DFT results

r2SCAN meta-GGA run on KLiSiP2 (C2/m) finished: Si–P nearest-neighbor distance = 2.23 Å, Li–P nearest-neighbor distance = 2.38 Å, K–P nearest-neighbor distance = 3.29 Å
r2SCAN meta-GGA run on WFe3Ni12 (P4/mmm) finished: Fe–Ni nearest-neighbor distance = 2.46 Å, first-neighbor distance r(Ni–Ni) = 2.49 Å, W–Ni nearest-neighbor distance = 2.50 Å
r2SCAN meta-GGA run on YMgAuGa (F-43m) finished: Mg–Au nearest-neighbor distance = 2.98 Å, Y–Au nearest-neighbor distance = 2.98 Å, Y–Ga nearest-neighbor distance = 2.98 Å
r2SCAN meta-GGA run on EuY3Se4 (Pmmm) finished: Y–Se nearest-neighbor distance = 2.86 Å, Eu–Se nearest-neighbor distance = 2.92 Å
r2SCAN+rVV10 run on Ca6ThTe8 (Fm-3m) finished: Th–Te nearest-neighbor distance = 3.15 Å, Ca–Te nearest-neighbor distance = 3.17 Å
r2SCAN meta-GGA run on Ba6Ga5N (R-3c) finished: first-neighbor distance r(Ga–Ga) = 2.68 Å, Ba–N nearest-neighbor distance = 2.73 Å
r2SCAN meta-GGA run on CuZn2In (P2_1/m) finished: Cu–Zn nearest-neighbor distance = 2.51 Å, Cu–In nearest-neighbor distance = 2.58 Å
r2SCAN meta-GGA run on Sc4IrPd2 (R-3m) finished: Sc–Pd nearest-neighbor distance = 2.79 Å, Sc–Ir nearest-neighbor distance = 2.80 Å
r2SCAN meta-GGA run on Cr3NiB2 (Fmm2) finished: first-neighbor distance r(B–B) = 2.11 Å, Ni–B nearest-neighbor distance = 2.17 Å, Cr–B nearest-neighbor distance = 2.18 Å
r2SCAN meta-GGA run on YTiCo4 (F-43m) finished: first-neighbor distance r(Co–Co) = 2.45 Å, Ti–Co nearest-neighbor distance = 2.88 Å, Y–Co nearest-neighbor distance = 2.88 Å
r2SCAN+rVV10 run on KTlSiSe3 (C2/m) finished: Si–Se nearest-neighbor distance = 2.23 Å, Tl–Se nearest-neighbor distance = 3.05 Å, K–Se nearest-neighbor distance = 3.33 Å
r2SCAN+rVV10 run on C4H6N2O6 (P-1) finished: H–O nearest-neighbor distance = 0.97 Å, H–N nearest-neighbor distance = 1.03 Å, C–O nearest-neighbor distance = 1.21 Å